compound	space group	system	theory	remark	conduction-band effective mass [m_0]
RbLiCuAs	P21/m	+3% equibiaxial strain in (001), other strain components zero	GLLB-SC	-	0.43
C2H5N3O3	Cc	-	DFT-LDA	-	2.15
HfZr3Se12	Cm	-	r2SCAN+D3(BJ)	-	0.42
B2Al5P7	R3m	under 2 GPa pressure	r²SCAN	-	0.41
Mg2HgZnTe4	P3m1	-	WC	-	0.07
HfTiMo2O10	P-1	+0.8% strain applied along the [001] axis	r2SCAN+rVV10	-	1.20
K2CuCl3 (potassium trichlorocuprate(I))	I4/mmm	-	SCAN	-	0.45
Ba3SrNi4O8	Imm2	[001] axis strained by +1%, remaining dimensions unchanged	GGA-PBEsol	doubtful: the gap is so narrow that the bands may be inverted	1.90
Be2CuInTe4	I-42m	-	GGA-PBEsol	-	0.32
MgAg2TiSe4	I-4	-	r²SCAN	doubtful	1.09
PbSnSeTe	P63mc	-	vdW-DF	-	0.30
K3Li2Nb5O15	P4/mbm	+3% biaxial strain in the (110) plane, other dimensions held	r²SCAN	-	0.55
BaCaHgAs2	Cmc21	-	BLYP	-	0.09
BiS2 (bismuth disulfide)	C2/c	-	r²SCAN	-	0.23
C6H5FN2	P-1	under 4 GPa pressure	DFT-LDA	doubtful	4.70
C8H8Br4	P21/c	under biaxial strain of +1.5% in the (001) plane	r2SCAN+D3(BJ)	doubtful	2.51
TlYbO2	R-3m	-	mBJ	-	0.53
YBiC3N6	Cm	-	LAK	doubtful	0.83
Y2C3N6	C2/m	under biaxial strain of -2.4% in the (001) plane	r²SCAN	-	0.79
MgHgBe2Te4	R3m	-	HSE	doubtful	0.15
CdSnO2	Pmm2	-	rVV10	-	0.20
CsCl-type cesium bromide	Pm-3m	under biaxial strain of -2.4% in the (110) plane	HSE	-	0.31
CsNaInBi	R3m	-	BEEF-vdW	-	0.34
Li3NbSeTe3	R3m	-	MGGAC	-	1.46
K2MnCl4Br2	I4/mmm	+1.2% strain applied along the [001] axis	DFT-LDA	-	0.66
PbCdS2	P3m1	using the PbCdSe2 cell parameters	r²SCAN	-	0.36
K2Sb2SSe3	P1	-	r²SCAN	-	0.43
BaIn2O4	R-3m	-	TASK	-	0.49
SnSiO4	F-43m	-	TASK	-	0.57
Cs3H2F	Cmmm	-	rSCAN	-	0.51
AgAlSe2 (silver aluminum selenide)	Pna21	-	HSE	-	0.17
Cs4Mg2Cd2Sb3As	Fmm2	at 1 GPa	MS-B86bl	-	0.19